{"formula": "wurtzite GaN", "sg": "P63mc", "case": "Ca on Ga's site, charge +1, spin 1, about Cs symmetry, nucleus: Ga with 4 N at 1.92 to 1.96 Å, 1.96 Å from the atom with the most spin, mean of 4 alike", "xc": "r2SCAN on HSE06 geometries", "remark": "the isotropic part lacks core polarization; in a test radical the isotropic part was over 25% off the all-electron value", "isotropic hf interaction constant a of ⁶⁹Ga [MHz]": -45.0, "Ga-69 dipolar hyperfine constant A_dip (A∥ = A_iso + 2A_dip) [MHz]": 1.24}
{"formula": "non-crystalline In–Ga–Zn oxide with [In]:[Ga]:[Zn] = 3:2:1", "case": "O atom (bonded to 3 In and 1 Ga; 3.27 Å from the defect) at an O vacancy holding one H (charge -1; as H on metal; the missing O was bonded to 1 In, 2 Ga and 1 Zn; nearest metals Ga at 1.8 Å, In at 1.9 Å, Ga at 2.3 Å, Zn at 2.3 Å and Ga at 3.5 Å)", "xc": "LAK on r2SCAN geometries", "remark": "such values missed their lab check; a learned potential made the glass; metals trap two of the electrons, and in HSE06 such forms are almost never as stable as charge +1", "¹⁷O NMR quadrupolar coupling parameter C_Q [MHz]": 2.57}
{"formula": "Ti(CH₃)Cl₃ + Si₂Cl₆ → Ti(SiCl₃)(CH₃)Cl₂ + SiCl₄ (silylation, gas phase)", "xc": "ωB97X-D3(BJ)", "Ti-Si distance (new bond, first product) [angstrom]": 2.51, "Mayer's bond order for the new titanium-silicon bond in the first-listed product": 0.90, "net atomic charge of Ti in the first product by Hirshfeld partitioning [e]": 0.40, "newly formed Si–Cl bond distance in product 2 [angstrom]": 2.02, "Si-Cl Mayer BO (bond formed, product 2)": 1.25, "Hirshfeld charge on Si in the second product [e]": 0.34}
{"formula": "CSi", "sg": "P6₃mc, hexagonal", "case": "primary C recoil, single 51.4 eV recoil event, 4H structure, one of the nonequivalent lattice sites, 4-fold coordinated by Si, 192-atom simulation cell, T = 0 K, initial velocity along [0.45 0.55 -1 0.12] at 26° to a nearest-neighbor direction, aimed 0.8 Å wide of the C atom 3.0 Å ahead", "xc": "r2SCAN molecular dynamics", "PKA displacement at t = 2.35 fs [angstrom]": 0.66, "PKA displacement at t = 3.16 fs [angstrom]": 0.86, "PKA displacement at t = 4.93 fs [angstrom]": 1.21, "PKA displacement at t = 7.04 fs [angstrom]": 1.57, "PKA displacement at t = 10.71 fs [angstrom]": 2.23, "PKA displacement at t = 15.98 fs [angstrom]": 2.68}
{"formula": "monoclinic ZrO2", "sg": "P21/c", "case": "interstitial O, charge -2, C1 symmetry, atom: the defect's O, with 3 Zr and 4 O as neighbours", "xc": "DFT (r2SCAN)", "highest single-atom vibrational wavenumber with all other atoms frozen [1/cm]": 570, "second-highest vibrational wavenumber from the single-atom partial Hessian (all other atoms frozen) [1/cm]": 529, "Einstein wavenumber along the softest principal axis (all other atoms fixed) [1/cm]": 329, "Einstein frequency along the stiffest axis (all other atoms fixed, 72-site supercell, single k-point) [1/cm]": 550}
{"formula": "gaseous Ni(CO)2", "case": "name: dicarbonylnickel", "xc": "r2SCAN-D4//ωB97X-D3(BJ)", "remark": "the double hybrid and the other functionals disagree", "AEA [eV]": 0.78}
{"formula": "(101)-oriented alpha-cristobalite SiO₂ with 4.9 Q3 Si-OH surface sites per nm²", "case": "band of the Si-O stretch of O bonded to Mo and Si (mixed with the Mo-O stretch of O bonded to Mo and Si; rock of CH3 bonded to C; one mode per cell) at the reacting site after the step O-MoCl4* + AlEt3 → O-MoEtCl3* + AlEt2Cl (earlier: MoCl5 binds at O-H and loses Cl as HCl), lateral cell size 1.6 nm²", "xc": "DFT-PBEsol", "remark": "not checked against measurements; another conformer than in r2SCAN+rVV10; the product may have lower forms", "infrared intensity I⊥ (per cell, field perpendicular to the surface plane) [km/mol]": 320}
{"formula": "one C atom on free-standing monolayer 1H-WSe2 with one Se vacancy in the upper face", "case": "at the transition state for passing through", "xc": "r2SCAN+rVV10", "remark": "bonds of the sheet break open; within the noise", "harmonic wavenumber of the guest with the sheet held still, 3rd highest mode, negative if imaginary [1/cm]": -97}
{"formula": "cation–anion codoped Pca2₁ Hf₀.₅Zr₀.₅O₂ (Y on 6.25% of cation sites, Cl on 3.12% of anion sites)", "case": "fully relaxed, single Hf₁₅Zr₁₅Y₂O₆₂Cl₂ SQS", "xc": "hybrid DFT (HSE06)", "remark": "not checked against measurements", "K_VRH [GPa]": 189, "modulus of rigidity (Hill average) [GPa]": 103}
{"formula": "CoFe", "sg": "Pm3̄m, cubic", "case": "under uniaxial tension along [100], all other stress components relaxed", "xc": "DFT-PBEsol", "μ_tot (per 2-atom cell, 11.2% tensile strain) [μ_B]": 4.34, "μ_tot (per 2-atom cell, 12.5% tensile strain) [μ_B]": 4.31, "μ_tot (per 2-atom cell, 13.1% tensile strain) [μ_B]": 4.3, "μ_tot (per 2-atom cell, 13.8% tensile strain) [μ_B]": 4.28, "μ_tot (per 2-atom cell, 15% tensile strain) [μ_B]": 4.25}
{"formula": "Si(GeH₃)(OH)₂-GeH₃ (SiGe cluster model) + H2O at TS1 of aqueous Si-Ge bond cleavage", "case": "1 further explicit water, in pure water, direct path with no adduct; at this point: Si-O forms, Si-Ge breaks and H transfer", "xc": "B3LYP-D4/C-PCM", "length of the Si–Ge bond to the leaving group [angstrom]": 3.297, "imaginary frequency magnitude [1/cm]": 282, "interatomic distance r(Si-O) for the developing bond [angstrom]": 1.732, "∠(incoming group···central atom–leaving group) [deg]": 174}
{"formula": "amorphous indium zinc oxide with an atomic In:Zn ratio of 1:2", "case": "O atom (bonded to 2 In and 2 Zn at 1.92 to 2.23 Å), non-defective cell, melt-quench realization 4", "xc": "LAK on r2SCAN geometries", "remark": "such values missed their lab check; a learned potential made the glass", "¹⁷O NMR quadrupolar coupling parameter C_Q [MHz]": -1.59}
{"formula": "amorphous In-Ga-Zn oxide (In:Ga:Zn = 3:1:1)", "case": "In atom (neighbours O at 2.08, 2.15, 2.16, 2.23 and 2.30 Å; H at 1.97 Å; nearest metal Ga at 3.06 Å; 1.97 Å from the defect) at an O vacancy holding one H (charge +1; as H on metal; the missing O was bonded to 3 In; nearest metals In at 2.0 Å, In at 2.1 Å, In at 2.3 Å, Zn at 2.8 Å and Ga at 3.3 Å)", "xc": "HSE06 ΔSCF on r2SCAN geometries", "remark": "not checked against measurements; a learned potential made the glass; includes a lasting rearrangement of the glass; without the cell's charged background, about 0.2 eV higher per unit of positive charge", "In 3d chemical shift in binding energy, referenced to the average of all In sites in the defect-free film [eV]": -0.05}
{"formula": "H/Si(100)-(2×1) with H-Si-Si-H dimers", "case": "etch step (*Si)2(*SiH)CH + F2(g) → (*Si)(*SiH)CHF + *SiF (F2 breaking the C-Si back bond; C in place of the reacting Si atom), periodic slab with a lateral area of 1.18 nm²", "xc": "r2SCAN+rVV10", "ΔE_ZPE for forming the product from the separated reactants [eV]": 0.09}
{"formula": "monoclinic HfO2", "sg": "P21/c", "case": "S on O's site next to interstitial F, charge 0, spin 1/2, on the O site with 3 Hf at a mean 2.08 Å, about C1 symmetry, nucleus: O with 3 Hf at 2.06 to 2.12 Å, 2.48 Å from the atom with the most spin", "xc": "hybrid DFT (HSE06)", "remark": "this charge is never the stable one", "isotropic ¹⁷O hyperfine constant A_iso [MHz]": -31.8, "A_dip(¹⁷O) (A∥ = A_iso + 2A_dip) [MHz]": -17.0, "¹⁷O quadrupole coupling constant [MHz]": -1.29, "nuclear quadrupole coupling asymmetry η": 0.22, "spin density integrated over the atom's Voronoi cell [electrons]": 0.103, "s-projected spin magnetization within the atom's PAW sphere [electrons]": 0.004}
{"formula": "O-covered Mo(110) (0.50 ML, threefold sites, 2×1)", "case": "Cl atom (bonded to 3 Mo of the surface) of reacted ClF3 (split into Cl (on Mo) and 3 × F (on Mo)), surface coverage 0.89 nm⁻²", "xc": "PBEsol ΔSCF on r2SCAN+rVV10 geometries", "remark": "not checked against measurements; other products may be lower", "work-function-corrected Cl 2p3/2 binding energy shift vs. Cl with 3 bonded F neighbours in ClF₃ vapour (Φ of the adsorbate-free surface added) [eV]": -8.59}
{"formula": "amorphous InGaZnO₄ with an amorphous SiO₂ overlayer (model #2)", "case": "O atom (bonded to 1 Si at 1.58 Å and 1 In at 2.05 Å with an angle of 130°; 2.7 Å from the defect's centre; 1.7 Å into the amorphous SiO2 from the interface) at an O vacancy with added 2 F (charge 0; at the interface) in a stack", "xc": "hybrid DFT (HSE06)", "remark": "one small model of the interface", "IAO atomic charge of oxygen in the electronic ground state [e]": -0.93}
{"formula": "chlorine in-diffusion at Ti(0001)", "case": "Cl at 1.9 at./nm², from its strongest binding site on the surface to its strongest within 2.15 Å below it", "xc": "r2SCAN+rVV10 on rescaled rev-vdW-DF2 geometries", "remark": "not checked against measurements; magnetic, but relaxed without spin", "Ea (overall, without ZPE) [eV]": 3.38}
{"formula": "AlN(0001) surface with three F atoms per four surface Al atoms", "case": "intact adsorbed CO, surface coverage 1.00 nm⁻²", "xc": "r2SCAN on r2SCAN+rVV10 geometries", "remark": "the slab has an unscreened polarization field; a bond of the surface opens", "ΔE_vac relative to the adsorbate-free surface [eV]": 0.31}
{"formula": "the gas-phase ion-pair formation e⁻ + Cr(C6H6)(CO)2 → Cr(CO)2⁻ + C6H6⁺ + e⁻", "xc": "PBE0-D3(BJ)//ωB97X-D3(BJ)", "remark": "not checked against measurements; a ground state's spin is unsure", "thermochemical threshold at 0 K [eV]": 10.24}
{"formula": "SiH₃(NiPr₂) on clean Cu(100)", "case": "coverage 0.99 per nm², reacted: split into SiC6H16N (on Cu) and H (on Cu), 1 Si-H bond opened", "xc": "r2SCAN+rVV10", "remark": "this method missed its lab check; other products may be lower", "reactive adsorption energy E_ads vs. gas-phase adsorbate (more negative = stronger binding) [eV]": -1.88}
{"formula": "amorphous In-Zn oxide (In:Zn = 2:1)", "case": "In atom (bonded to 5 O; 3.02 Å from the defect) at interstitial H (charge -1; as H on metal; nearest metals Zn at 1.7 Å, In at 2.1 Å, In at 2.2 Å, In at 3.0 Å and In at 3.0 Å)", "xc": "DFT (r2SCAN)", "remark": "not checked against measurements; a learned potential made the glass; usually not the lowest form at this charge; without the cell's charged background, about 0.2 eV higher per unit of positive charge; with the core hole its sign may differ", "In 1s XPS binding energy shift (initial-state approximation) referenced to the mean of all In sites in the defect-free film [eV]": 0.27, "In 1s binding energy shift in the initial-state approximation, relative to the same atom without the defect [eV]": -0.03}
{"formula": "amorphous InGaZnO₄ with one O atom replaced by Cl", "case": "parent site O, CN = 4: Zn (1.91 Å), In (2.16, 2.16, 2.29 Å)", "xc": "HISS", "remark": "a learned potential made the glass; not checked against measurements; one site in one model; one of its charges may have a lower form", "Ec − ε(+1/-1) [eV]": -0.79}
{"formula": "clean wurtzite ZnO(101̄0)", "case": "surface Zn atom (bonded to 3 O, and to N of the adsorbate; 0.1 Å above the adsorbate-free surface's top heavy atom; one of 2 alike) beside the adsorbed product of the step SiH2(NEt2)2 → SiH2(NEt2)* + NEt2*, surface coverage 0.75 nm⁻²", "xc": "r2SCAN ΔSCF on r2SCAN+rVV10 geometries", "remark": "its lab check passed, but had no case like this; the product may have lower forms", "XPS chemical shift of Zn 2p3/2 from the substrate component [eV]": -0.02, "Zn 2p3/2 XPS shift due to initial-state effects, measured from the substrate's own peak [eV]": 0.02, "Zn 2p3/2 core-level shift from the substrate line (final-state part only) [eV]": -0.04}
{"formula": "non-crystalline SiCN hydrogenated to 21 at.% H (cell formula Si₄₆N₃₂C₂₆H₂₈)", "case": "reaction Si-N + HCl → Si-Cl + H-N of one molecule with one Si-N bond, mean value for 2 representative bonds", "xc": "r2SCAN on r2SCAN+rVV10 geometries", "remark": "barely checked against measurements; the glass is a bond-switching model; this glass's gap and easiest reactions may be those of defects; probably about 0.2 eV too low, to judge by coupled cluster on molecules; many such bonds gave no path; the molecule may have easier ways to react; at some sites the attacked bond doesn't fully break", "TS energy (relative to the isolated molecule and bare glass) [eV]": 1.10, "ΔE‡ relative to the molecule's lowest minimum beside the bond [eV]": 0.60}
{"formula": "(0001)-oriented wurtzite Al₀.₆₇Sc₀.₃₃N between short-circuited titanium-terminated TiN(111) electrodes", "case": "8 cation planes thick, ordered alloy with zigzag chains of the rarer cation, rock-salt TiN strained to fit the film, single domain, with Y in place of all the outermost cations at its top interface, polarized away from the top interface, at the interface that the polarization points away from", "xc": "r2SCAN+rVV10", "remark": "not checked against measurements; the electrode is strained by up to 5.6%; the film reconstructed here", "interlayer spacing between the last cation layer of the film and the first electrode layer [angstrom]": 2.86, "buckling of the first electrode layer [angstrom]": 0.04, "Bader charge per unit area of the electrode half nearer the interface [e/nm²]": 8.94, "average Bader charge of the film's outermost N atoms [e]": -1.86, "maximum height of the film's N atoms above its outermost cation plane [angstrom]": 1.49}
{"formula": "gas-phase dissociation Sc(allyl)3 → Sc(allyl)2 + allyl", "xc": "PBE0-D3(BJ)//ωB97X-D3(BJ)", "remark": "not checked against measurements", "0 K bond dissociation energy [eV]": 2.81}
{"formula": "AlSb", "case": "Sb vacancy, q = +1, without phonon-carrier scattering", "xc": "PBEsol (partly with r2SCAN force constants) + T-matrix and Boltzmann transport", "remark": "the same calculation in r2SCAN missed its lab check on dopants that give free carriers; the defect's scattering is probably a little low; rough, as it's largely extrapolated to long waves; a lower structure may have been missed; this charge state may not be the stable one; rough, as an atom is too loosely held to be harmonic", "phonon heat conductivity for 1 × 10²¹ defects per cubic centimeter at 300 K [W/m-K]": 3.45}
{"formula": "O vacancy near the amorphous Al₂O₃/amorphous InGaZnO₄ interface", "case": "0.4 Å deep in a-Al₂O₃, measured from interface 2", "xc": "hybrid DFT (HSE06)", "remark": "one site in one model; one charge is only metastable; the defect moves or rebonds away from this site; an unsure charge correction; a lower structure may be missing; this method missed its lab check", "thermodynamic charge-state transition energy (+2/+1) measured from the valence band top of amorphous InGaZnO₄ [eV]": 5.28}
{"formula": "otherwise hydrogen-covered Si₀.₇₅Ge₀.₂₅(001)-(2×1) surface, epitaxially strained to the Si lattice parameter (−1.0%)", "case": "reaction Cl* + H* → HCl(g) (recombinative desorption) at neighbouring atoms of two dimers in one row (Si-Cl and Ge-H), 2.36 nm² slab cell", "xc": "RPBE//r2SCAN+rVV10", "remark": "r2SCAN+rVV10 missed its lab check on barriers; a lower path may exist; one random arrangement of the alloy; the saddle may be that of another motion", "forward reaction barrier, Ea,fwd [eV]": 2.49, "reverse barrier height with respect to the products in their adsorbed state [eV]": -0.05, "overall activation energy, largest rise from any state to a later one, with desorption included [eV]": 2.54}
{"formula": "TiN(001)/m-HfO₂(010)/TiN(001) (+7.5 O/nm²)", "case": "added O atom (bonded to 5 Ti at 2.09 to 2.23 Å; 2.4 Å into the electrode from the electrode's outer plane) at interstitial O (2.4 Å into the electrode from the electrode's outer plane) in a stack", "xc": "r2SCAN ΔSCF", "remark": "atoms' shifts narrowly missed their lab check; one small model of the interface; includes a wider rearrangement of the stack", "O 1s BE (vs. EF, calibrated to one measured line) [eV]": 530.87}
{"formula": "clean bixbyite In₂O₃(111) surface", "case": "etch step *InF + HF(g) → *InF-F + H (on 1 O) (HF splitting its H-F bond; once the site has reacted with 1 HF), periodic slab with a lateral area of 1.78 nm²", "xc": "rev-vdW-DF2//r2SCAN+rVV10", "remark": "not checked against measurements", "initial-state adsorption energy Ead (negative for binding) [eV]": -0.98, "ΔE (separated reactants → product) [eV]": -1.00}